Calculated properties

Compound; Space group; Case; Theory; Remark; Result
monoclinic Ge7Si4C; No. 8; -; r2SCAN; -; density of states within about 0.4 eV of the Fermi energy 0.065 states/eV per atom
Ti6MoFe; I4/mmm; Ta substituting for Mo, 1 in 4; PBEsol; -; ΔE_sub 0.9 eV
rhombohedral Pd3Pt3Rh (10-11) surface; No. 148; film 11.4 angstroms in thickness; r2SCAN+SOC; doubtful: it includes the strain energy of another functional's geometry; surface energy per unit area 2.2 J m⁻²
orthorhombic CdCuCsSe2; No. 67; I_{Se} center, 1 of 12 replaced; MS0; doubtful: the moment doesn't fit the electron count, so bands are partly filled on this k-mesh; "net spin magnetisation per cell 0.839 μB; maximum site-projected spin moment 0.094 μB"
monoclinic Co2Sr2O5; No. 8; Rh_{Co} center (site 1 of 2), 1 of 8 replaced; r2SCAN; -; "density of states within about 0.4 eV of the Fermi energy 0.206 states/eV per atom; spin polarisation near the Fermi level -57.73 %; net spin magnetisation per cell 26 μB; maximum site-projected spin moment 2.818 μB"
trigonal CaBa2S3; No. 164; Sb_{S} center (next to 3 Ba and 3 Ca), 1 of 12 replaced; HSE06; -; "computed largest energy gap near the Fermi level 0.895 eV; computed electronic gap between occupied and empty levels 0.827 eV; net spin magnetisation per cell 1 μB; maximum site-projected spin moment 0.462 μB"
MgY3Rh8; Cm; neutral Rh vacancy (site 1 of 4), 36-atom cell; HSE06; -; density of states within about 0.4 eV of the Fermi energy 0.550 states/eV per atom
monoclinic Ag8SbAsP; No. 5; -; r2SCAN+SOC; doubtful: it includes the strain energy of another functional's geometry; E_form 0.1 eV atom⁻¹
rocksalt tantalum carbide; No. 225; Zn_{Ta} center, 1 of 27 replaced; r2SCAN+SOC; -; density of states within about 0.4 eV of the Fermi energy 0.274 states/eV per atom
tetragonal Mo3Ta; No. 123; Pb_{Mo} center (site 1 of 4), 1 of 24 replaced; r2SCAN+SOC; -; density of states within about 0.4 eV of the Fermi energy 0.526 states/eV per atom
Al2BP2As; P3m1; (11-20) surface, 9.2 Å film; r2SCAN; -; electron affinity χ 4.5 eV
ScAgTe2O8; Cmmm; (010) surface, 7.1 Å film; r2SCAN; -; surface energy per unit area 0.3 J m⁻²
hexagonal ScFrSe2 (11-20) surface; No. 194; film 10.0 angstroms in thickness; PBEsol; -; electron affinity χ 2.5 eV
monoclinic CrTiHf4C4; No. 12; V_{C}[0] center (next to 1 Cr, 3 Hf and 2 Ti), supercell of 30 atoms; r2SCAN; -; "mean radial displacement of the defect's first coordination shell (positive outward) 0.076 angstrom; displacement d_max of the most displaced host atom 0.185 angstrom"
Y5Rh2O12; C2/m; -; r2SCAN; -; volume per atom 13 A^3/atom
monoclinic PdPtF5; No. 15; -; PBEsol; doubtful: a missing or small moment may come from starting with too little spin, or none; density of states within about 0.4 eV of the Fermi energy 0.461 states/eV per atom
monoclinic Cu5Au2Pd4 (100) surface; No. 12; film 19.2 angstroms in thickness; PET-OMat-S (machine-learned potential); -; surface energy per unit area 1.5 J m⁻²
orthorhombic Co3Si (001) surface; No. 63; film 5.5 angstroms in thickness; HSE06; doubtful: the cells may be in different spin or electronic states, so their differences needn't come from the stated change; magnetic moment per atom 1.2 Bohr magnetons per atom
Sr2InNbO6; P21/c; Ge substituting for Nb, 1 in 4; r2SCAN+D3(BJ)-ATM; -; "computed largest energy gap near the Fermi level 3.804 eV; computed electronic gap between occupied and empty levels 0.000 eV"
4H-cadmium bromide; -; nanosheet, 2-layer-thick film; HSE06+D3; -; ionization potential (IP) 8.1 eV
triclinic SnW2Te4Se2; No. 1; -; rev-vdW-DF2; -; "unit-cell parameter a 3.354 angstrom; lattice constant b 7.222 angstrom; lattice parameter c 10.51 angstrom; calculated density 7.934 g/cm^3; average nearest-neighbour interatomic distance 2.693 angstrom; mean Te–neighbor distance (3 nearest neighbors) 2.927 angstrom"
monoclinic Zn5Ag2Ru; No. 12; Mg_{Zn} center (next to 4 Ru and 8 Zn), 1 of 20 replaced; PBEsol; doubtful: the average over energy may be far from the value at the Fermi level itself, and can even change the other way; density of states within about 0.4 eV of the Fermi energy 0.376 states/eV per atom
tetragonal HfYGe; No. 129; -; AM05; -; density of states within about 0.4 eV of the Fermi energy 0.806 states/eV per atom
tetragonal Rh2Ru (001) surface; No. 139; film 17.0 angstroms in thickness; r2SCAN; -; "average nearest-neighbour interatomic distance 2.633 angstrom; film thickness t from the outermost nuclear positions 14.99 angstrom; minimum nearest-neighbour distance 2.605 angstrom"
tetragonal VTlK2Se4 (001) surface; No. 121; film 7.6 angstroms in thickness; HSE12; -; ionization potential (IP) 6.2 eV
Ca3Pd2Ga3Ge; P-62m; (10-10) surface, 6.3 Å film; HSE06; -; density of states within about 0.2 eV of the Fermi energy 0.310 states/eV per atom
In8Sn3; C2/m; (100) surface, 5.1 Å film; HSE12; -; electron work function 4.1 eV
monoclinic Al5GaP3As3; No. 6; P_{As}[0] center (site 2 of 3), 24 atoms per supercell, pure elements as reference; r2SCAN; -; formation energy -0.2 eV
HfTiNi4; F-43m; -; BEEF-vdW; -; density of states within about 0.4 eV of the Fermi energy 1.242 states/eV per atom
tetragonal SnPtMg2 (110) surface; No. 123; film 6.6 angstroms in thickness; LDA; doubtful; density of states within about 0.2 eV of the Fermi energy 0.469 states/eV per atom
monoclinic Sc6S5 (110) surface; No. 12; film 5.2 angstroms in thickness; r2SCAN; -; electron work function 2.9 eV
tetragonal NbNaK2Se4 (100) surface; No. 121; film 8.0 angstroms in thickness; PBEsol; doubtful: the cells may differ in a second way, such as a distortion that only some of them made, so their differences needn't come from the stated change; electron affinity χ 4.0 eV